First-principles data

Crystal & Symmetry & Case & Theory & Remark & Result \\
\hline
diamond cubic silicon & Fd$\bar{3}$m & Os interstitial defect, charge +1, spin 1/2, about D2d symmetry, nucleus: Si with 4 Si at 2.36 to 2.38 Å and 1 Os at 2.75 Å, 2.75 Å from the atom with the most spin, mean of 2 alike & PBEsol on HSE06 geometries & sensitive to the k-mesh & net spin within the atom's Voronoi cell 0.025 electrons \\
an isolated pair of neutral Sb and Ir atoms & - & lowest electronic state found, the interaction energy over the bare nuclei's repulsion & scalar-relativistic r2SCAN & not checked against measurements & φ(r = 0.4 Å) 0.0601; φ(r = 0.45 Å) 0.0470; φ(r = 0.5 Å) 0.0375; φ(r = 0.6 Å) 0.0249; φ(r = 0.7 Å) 0.0167; φ(r = 0.8 Å) 0.0113 \\
3C-SiC (F-43m) with Al on 1.56% of the C sites (7.6×10²⁰ cm⁻³) & - & periodic array of neutral dopants, at the undoped r2SCAN lattice, no spin-orbit coupling & TASK on r2SCAN geometries & not checked against measurements & theoretical mean energy of the lowest minority-spin impurity band in the gap (above the valence band edge) 1.24 eV; theoretical bottom of the lowest minority-spin impurity band in the gap (above the valence band edge) 1.08 eV; theoretical top of the lowest minority-spin impurity band in the gap (above the valence band edge) 1.71 eV; fractional occupancy of the lowest in-gap impurity band in the minority spin channel 96 %; share on Al of the lowest minority-spin impurity band in the gap 20 %; fraction of the lowest minority-spin in-gap impurity band localized on the neighbors of Al 33 % \\
the gas-phase insertion Pt(CH3)2(cod) + SiCl2 → Pt(SiCl2CH3)(CH3)(cod) & - & cod: 1,5-cyclooctadiene & ωB97X-D3(BJ) & - & Hirshfeld partial charge on Pt in the reaction product 0.25 e; Hirshfeld partial charge on Si in the reaction product 0.21 e \\
amorphous Si3N4 with 4.3 NH2 and 4.3 NH per nm² & - & surface N atom (bonded to 2 H and Si, and to W of the adsorbate; level with the adsorbate-free surface's top heavy atom) beside intact adsorbed WF6, coverage 0.86 per nm² & r2SCAN ΔSCF on r2SCAN+rVV10 geometries & its lab check passed, but had no case like this; one small patch, and a learned potential made the glass; the surface is metastable, as it has a lower form; partly dissociated, with a bond stretched by over 18% & N 1s XPS binding energy referred to the vacuum level of the surface before adsorption and calibrated to a single measured peak 403.58 eV; binding energy offset of the nitrogen 1s photoemission peak from the substrate's own peak 2.56 eV; initial-state contribution to the N 1s core-level shift relative to the substrate peak 2.07 eV; ΔBE_final(N 1s) vs. substrate peak 0.49 eV \\
bare W(110) slab & - & reaction [CH3S]* + HfCl4 → Cl* + [CH3S]HfCl3 at a full inhibitor layer of methanethiol (bound by MeSH → CH3S* + ½ H2; 8.1 per nm²), surface cell area 1.48 nm² & r2SCAN+rVV10 & not checked against measurements; from a constrained structure, not a true saddle & TS energy relative to separated reactants 1.42 eV; energy barrier with respect to the adsorbed state 1.88 eV \\
reaction TaCp(CO)4(g) + 3 Al(C2H5)3(g) → Al3Ta(s) + CpH(g) + 9 C2H4(g) + 4 CO(g) + 4 H2(g) & - & - & rev-vdW-DF2 & this method missed its lab check, putting depositions too far uphill & ΔE$_{elec}$ of reaction 10.74 eV; Gibbs reaction energy at 200 °C, all gases at 1 bar each 0.53 eV; Gibbs reaction energy at 300 °C, all gases at 1 bar each -1.30 eV; Gibbs reaction energy at 400 °C, all gases at 1 bar each -3.11 eV \\
gaseous MoCl2(CO) & - & name: carbonyldichloromolybdenum & ωB97X-D3(BJ) & a ground state's spin is unsure & zero-point energy E$_{ZP}$ 0.258 eV; harmonic frequency of the softest vibrational mode 22 cm^-1; maximum harmonic vibrational wavenumber 2156 cm^-1 \\
amorphous SiO2 with 4.1 OH per nm² & - & reaction [CO2]H* + RuO4 → [CO2]ORuO2(OH)* at a full inhibitor layer of HCOOH (bound by HCOOH + OH* → CHO2* + H2O; 4.1 per nm²), 1.45 nm² cell, gas at 10 Pa & transition-state theory on rev-vdW-DF2//r2SCAN+rVV10 & not checked against measurements; an unconfirmed saddle; one patch of a glass that a learned potential made; the slab has a lower form; with estimated vibrations & Arrhenius activation energy referenced to the adsorbed state at 250 °C 0.63 eV; log10 of the forward rate constant from the adsorbed state (s⁻¹) at 250 °C 5.0; base-10 logarithm of the reverse rate coefficient in s⁻¹ at 250 °C -7.1; log10 γ (γ = reaction probability per collision) at 250 °C -6.8 \\
gas-phase dissociation GeF(dmamp)⁻ (rearranged) → Ge(dmamp)⁻ (rearranged) + F & - & dmamp: 1-dimethylamino-2-methyl-2-propoxo & ωB97M-V//ωB97X-D3(BJ) & not checked against measurements; the ion is at best metastable; a dipole-bound anion wouldn't show in this basis & E$_{diss}$ at 0 K 5.47 eV \\
bare Cu(111) slab & - & bis(cyclopentadienyl)ruthenium adsorbed on a full inhibitor layer of ethanol (bound by EtOH → C2H5O* + ½ H2; 4.7 per nm²), surface cell area 1.48 nm² & transition-state theory on r2SCAN+rVV10 & not checked against measurements; the inhibitors move aside, over an unknown barrier; with estimated vibrations & Arrhenius activation energy E$_{a}$,des for desorption of the intact molecule, T = 250 °C 0.44 eV; log10 of the pre-exponential factor for molecular desorption in s⁻¹ at 250 °C 16.3; log10(k$_{des}$/s⁻¹) for molecular desorption at 150 °C 11.1; log10(k$_{des}$/s⁻¹) for molecular desorption at 250 °C 12.1; log10(k$_{des}$/s⁻¹) for molecular desorption at 350 °C 12.7 \\
non-crystalline In–Ga–Zn oxide with [In]:[Ga]:[Zn] = 5:1:6 & - & O atom (bonded to 2 In and 1 Zn; to 2 In and 2 Zn without the defect; 2.43 Å from the defect) at an O vacancy holding one H (charge +1; as H on metal; the missing O was bonded to 4 In; nearest metals In at 1.9 Å, In at 2.3 Å, In at 2.3 Å, In at 2.4 Å and In at 3.8 Å) & DFT (r2SCAN) & such values missed their lab check; a learned potential made the glass & electric quadrupole coupling constant C_Q of the O-17 nucleus 4.78 MHz; quadrupolar asymmetry 0.22 \\
zinc-blende Si$_{0.5}$Ge$_{0.5}$ & F$\bar{4}$3m & Si vacancy defect, an ordered alloy, charge -2, spin 1, about C3v symmetry, nucleus: Ge with 4 Si at 2.40 to 2.41 Å, 4.1 Å from the atom with the most spin, mean of 3 alike & hybrid DFT (HSE06) & the ground state is unsure & net spin within the atom's Voronoi cell 0.024 electrons; PAW-sphere s spin population of the atom 0.002 electrons; l = 1 component of the spin population in the atom's PAW sphere 0.012 electrons; integrated d spin density inside the atomic PAW sphere 0.001 electrons \\
non-crystalline In–Ga–Zn oxide with [In]:[Ga]:[Zn] = 2:3:1 & - & Ga atom (bonded to 5 O; 3.65 Å from the defect) at interstitial H (charge +1; as a hydroxyl; nearest metals Ga at 2.4 Å, Zn at 2.8 Å, In at 2.8 Å, In at 3.4 Å and In at 3.5 Å) & HSE06 on r2SCAN geometries & such values missed their lab check; a learned potential made the glass & ⁷¹Ga NMR quadrupolar coupling parameter C_Q 18.6 MHz \\
Si2N2O & Cmc21 & O on N's site next to a vacancy of Si, charge 0, spin 1/2, about C1 symmetry, nucleus: N with 1 N at 1.39 Å and 2 Si at 1.79 to 1.89 Å, 1.39 Å from the atom with the most spin & DD-PBE0 on HSE06 geometries & - & isotropic part of the nitrogen-14 hyperfine tensor 15.5 MHz; b(¹⁴N) in A∥ = a + 2b 17.9 MHz; ¹⁴N quadrupole coupling constant e²qQ/h 4.40 MHz; net spin within the atom's Voronoi cell 0.333 electrons \\
aqueous conversion of [Ge(C2H2O3)(OH)2(H2O)] (trigonal bipyramidal, singlet, ligand bound by 1 alcohol O and 1 carboxyl O) to [Ge(C2H3O3)(OH)3(H2O)] (trigonal bipyramidal, singlet, ligand bound by 1 carboxyl O, protonated at alcohol O) & - & balanced by liquid water; ligand, in any protonation state: glycolate & ωB97M-V/SMD//B3LYP-D4 with no outer waters & not checked against measurements & ΔG° at 25 °C 23.1 kJ mol⁻¹ \\
clean c-TaN(100) with a distorted structure & - & - & RPBE on r2SCAN+rVV10 geometries & the thin slab distorts; the surface is metastable, as it has a lower form & E$_{vac}$ − E$_{F}$ 3.2 eV \\
stack of HfO2/SiO2 on Si0.75Ge0.25(001) strained to Si & - & interface 3, the second interface of SiO2 with HfO2 & TASK & one small model of the interface; the alloy is an ordered stand-in; the same calculation in HSE06 missed its lab check & VB offset (positive when the VBM of a-SiO$_{2}$ lies above that of a-HfO$_{2}$) -0.67 eV; conduction band offset (CBO) of amorphous HfO$_{2}$ relative to amorphous SiO$_{2}$, positive if the HfO$_{2}$ CBM is higher -2.51 eV \\
wurtzite ZnO & P63mc & S on O's site next to Sn on Zn's site, charge +2, C3v symmetry, atom: the defect's S, with 3 Zn and 1 Sn as neighbours & DFT (r2SCAN) & further local modes may be missing & highest local vibrational mode (LVM) frequency with only this atom allowed to move 342 cm^-1; second-highest vibrational wavenumber from the single-atom partial Hessian (all other atoms frozen) 310 cm^-1; Einstein wavenumber along the softest principal axis (all other atoms fixed) 310 cm^-1 \\
TiPtSi & Pnma & r2SCAN structure, axes b < a < c & r2SCAN + Boltzmann transport with a constant mean free path & this method missed its lab check; a component's sign depends on the scattering that is assumed & ordinary Hall coefficient R$_{0}$ at 295 K in a weak field parallel to a (negative for electron-like carriers) 4.62 ×10⁻¹⁰ m³/C; ordinary R$_{H}$ (B ∥ b, B → 0, 295 K) 88.2 ×10⁻¹⁰ m³/C; low-field ordinary Hall coefficient R$_{H}$ at 295 K for B ∥ c 49.9 ×10⁻¹⁰ m³/C; orientationally averaged weak-field ordinary Hall coefficient at 295 K 47.6 ×10⁻¹⁰ m³/C \\
V_S near the a-SiO$_{2}$/1L-MoS$_{2}$ interface & - & 1.5 Å into the monolayer MoS2 from interface 1, total charge 0, reaction: the S vacancy + H2 → 2 H on its cations & HSE06+D3(BJ) & one path at one site in one model; not checked against measurements & energy of reaction (final minus initial state) -0.38 eV \\
amorphous HfO2 with 6.7 OH per nm² & - & C atom (bonded to 3 H and N; one of 2 alike) of intact adsorbed SiMe3(NMe2), coverage 0.84 per nm² & PBEsol ΔSCF on r2SCAN+rVV10 geometries & not checked against measurements; one small patch, and a learned potential made the glass & C 1s core-electron binding energy (CEBE) relative to that of C with 3 H and one N as bonded neighbours in the free Me3SiNMe2 molecule -1.19 eV \\
aqueous cleavage of the Si-O bond of Si(C3H7)(OH)2-OSiH3 (a cluster model of a low-k film or a silane's monolayer) by water & - & in neat water with 3 additional explicit waters, associative route & PBE0-D3(BJ)/SMD//B3LYP-D4 & this method missed its lab check; in ωB97M-V/SMD it lies below a neighboring minimum, so is no barrier from that side & first transition-state Gibbs energy referenced to infinitely separated reactants (silicon–oxygen bond formation and 2 hydrogen transfers, 25 °C) 97.3 kJ mol⁻¹ \\
diffusion of the Al self-interstitial in bulk Al3Sc & - & - & DFT (PBEsol) & the same calculation in r2SCAN missed its lab check & activation energy for migration 0.04 eV \\